Calculated properties

o-hafnium oxide (Pca2_1, #29), pair made of an O interstitial and a Zr substitutional on Hf, charge +1, spin 1/2, about C1 symmetry, nucleus: Hf with 7 O at 2.03 to 2.25 Å, 4.56 Å from the atom with the most spin / r2SCAN on HSE06 geometries (remark: this charge is never the stable one; the electron may be partly the host's own) / atomic spin population (Voronoi partitioning): 0.002 electrons
corundum (alumina), Ni substitutional on Al, charge -2, spin 1/2, about C1 symmetry, nucleus: Al with 6 O at 1.81 to 2.07 Å, 2.76 Å from the atom with the most spin / PBEsol on HSE06 geometries / atomic spin population (Voronoi partitioning): 0.000 electrons
monoclinic zirconia (P2_1/c, #14), pair made of a Ti substitutional on Zr and a C substitutional on O, charge -1, spin 1/2, on the O site with 4 Zr at a mean 2.21 Å, about C1 symmetry, nucleus: Zr with 6 O at 2.04 to 2.32 Å and 1 C at 2.26 Å, 2.26 Å from the atom with the most spin / PBEsol on HSE06 geometries (remark: this charge is never the stable one) / atomic spin population (Voronoi partitioning): 0.030 electrons
3C-silicon carbide (F-43m, #216), pair made of a C monovacancy and a P substitutional on Si, 3C polytype, charge 0, spin 1/2, about Cs symmetry, nucleus: Si with 4 C at 1.88 to 1.89 Å, 3.05 Å from the atom with the most spin, mean of 2 alike / HSE06 / atomic spin population (Voronoi partitioning): 0.014 electrons / atomic s spin population ρs (PAW sphere): 0.002 electrons / p contribution to the site's PAW-sphere spin magnetisation: 0.003 electrons / integrated d spin density inside the atomic PAW sphere: 0.003 electrons
HZO (Pc, #7), pair made of a Sr substitutional on Hf and a Si substitutional on Hf, polar orthorhombic phase, Hf and Zr in alternate (001) planes, charge -1, spin 1/2, about C1 symmetry, nucleus: Hf with 7 O at 2.07 to 2.21 Å, 2.14 Å from the atom with the most spin / PBEsol on HSE06 geometries (remark: this charge is never the stable one) / atomic spin population (Voronoi partitioning): -0.006 electrons
cassiterite (tin dioxide), Y substitutional on Sn, charge 0, spin 1/2, about Cs symmetry, nucleus: Sn with 6 O at 2.03 to 2.08 Å, 4.96 Å from the atom with the most spin, mean of 2 alike / DD-PBE0 on HSE06 geometries / atomic spin population (Voronoi partitioning): 0.000 electrons
silicon, Ti interstitial defect, charge 0, spin 1, about C3v symmetry, nucleus: Si with 4 Si at 2.34 to 2.35 Å, 4.52 Å from the atom with the most spin, mean of 6 alike / DD-PBE0 on HSE06 geometries (remark: the ground state is unsure) / atomic spin population (Voronoi partitioning): 0.006 electrons
zinc-blende GeSi (F-43m, #216), pair made of a Si monovacancy and a Sn substitutional on Ge, an ordered alloy, charge +1, spin 1/2, about Cs symmetry, nucleus: Si with 4 Ge at 2.39 to 2.40 Å, 2.4 Å from the atom with the most spin, mean of 2 alike / HSE06 (remark: sensitive to the k-mesh) / atomic spin population (Voronoi partitioning): 0.037 electrons / atomic s spin population ρs (PAW sphere): 0.001 electrons / p contribution to the site's PAW-sphere spin magnetisation: 0.011 electrons / integrated d spin density inside the atomic PAW sphere: 0.003 electrons
gallium nitride, pair made of a Mg substitutional on Ga and a Fe substitutional on Ga, charge 0, spin 2, about Cs symmetry, nucleus: Fe with 4 N at 1.85 to 1.93 Å, part of the defect and with the most spin / HSE06 / atomic spin population (Voronoi partitioning): 3.747 electrons / atomic s spin population ρs (PAW sphere): 0.019 electrons / p contribution to the site's PAW-sphere spin magnetisation: 0.072 electrons / integrated d spin density inside the atomic PAW sphere: 3.575 electrons
hexagonal lanthanum oxide, Mn substitutional on La, charge 0, spin 2, about C1 symmetry, nucleus: Mn with 4 O at 1.89 to 1.93 Å, part of the defect and with the most spin / r2SCAN on HSE06 geometries / atomic spin population (Voronoi partitioning): 3.746 electrons
C (Fd-3m), W on C's site, charge 0, spin 1, about Td symmetry, nucleus: W with 12 C at 1.86 to 2.59 Å, part of the defect and with the most spin / HSE06 / atomic spin population (Voronoi partitioning): 1.346 electrons / atomic s spin population ρs (PAW sphere): 0.129 electrons / p contribution to the site's PAW-sphere spin magnetisation: -0.002 electrons / integrated d spin density inside the atomic PAW sphere: 1.356 electrons / Nf↑ − Nf↓ in the atom's PAW sphere: -0.002 electrons
diamond-cubic Ge (Fd-3m), Mg on Ge's site, at the measured lattice, charge -1, spin 1/2, about Cs symmetry, nucleus: Ge with 4 Ge at 2.44 to 2.46 Å, 6.32 Å from the atom with the most spin, mean of 2 alike / r2SCAN on HSE06 geometries (remark: not fully relaxed; probably depends on the cell's size; sensitive to the k-mesh) / atomic spin population (Voronoi partitioning): 0.020 electrons
hafnon (hafnium silicate), pair made of an Y substitutional on Hf and a La substitutional on Hf, charge 0, spin 1, about C1 symmetry, nucleus: La with 8 O at 2.29 to 2.48 Å, part of the defect, 4.84 Å from the atom with the most spin / r2SCAN on HSE06 geometries (remark: the defect's images may have set the spin's place) / atomic spin population (Voronoi partitioning): 0.021 electrons
gallium phosphide, Ga-on-P antisite defect, charge +1, spin 3/2, about Td symmetry, nucleus: Ga with 4 Ga at 2.54 to 2.56 Å, part of the defect and with the most spin / DD-PBE0 on HSE06 geometries (remark: the ground state is unsure) / atomic spin population (Voronoi partitioning): 0.823 electrons
indium phosphide, pair made of a Cd substitutional on In and a Cd substitutional on In, charge -1, spin 1/2, about C2v symmetry, nucleus: In with 4 P at 2.52 to 2.57 Å, 2.52 Å from the atom with the most spin, mean of 2 alike / DD-PBE0 on HSE06 geometries (remark: probably depends on the cell's size) / atomic spin population (Voronoi partitioning): -0.002 electrons
C-type yttrium oxide, Zr substitutional on Y, charge 0, spin 1/2, on the Y site with 6 O at a mean 2.28 Å, about C3 symmetry, nucleus: Y with 6 O at 2.25 to 2.33 Å, 3.52 Å from the atom with the most spin, mean of 3 alike / r2SCAN on HSE06 geometries / atomic spin population (Voronoi partitioning): 0.004 electrons
aluminum nitride, pair made of a Ti substitutional on Al and a Si substitutional on Al, charge -1, spin 3/2, about C1 symmetry, nucleus: Ti with 4 N at 2.07 to 2.24 Å, part of the defect and with the most spin / r2SCAN on HSE06 geometries / atomic spin population (Voronoi partitioning): 1.816 electrons